Calculated properties

In3BSb4 (P4/mmm) was studied in DFT (LDA) (remark: doubtful), where its density of states within about 0.2 eV of the Fermi energy equals 0.499 states/eV per atom.
HfTaSi3C5 (Cm) was studied in SevenNet-l3i5 (machine-learned potential), where its lowest Γ-point phonon frequency excluding acoustic modes (imaginary reported as negative) equals 78.23 cm-1.